Computed values

We ran DFT (r2SCAN) on a (112)-oriented surface of Ni₃Rh₈ in C2/m and found that its surface energy σ is 2.3 J/m².
When C₄CuGa₇Ta₁₆ in R3m is calculated with DFT (r2SCAN), the formation energy is -0.4 eV/atom.